Calculated properties

Crystal & Symmetry & Case & Method & Nearest-neighbour C–P distance, charge state +1 [Å] & C displacement from the ideal lattice site, charge state +1 [Å] & Nearest-neighbour C–P distance, charge state -1 [Å] & C displacement from the ideal lattice site, charge state -1 [Å] \\
\hline
GaAl3P4 & P-43m & C on Ga's site, an ordered alloy & hybrid DFT (HSE06) & 1.97 & 0.03 & 1.84 & 0.86 \\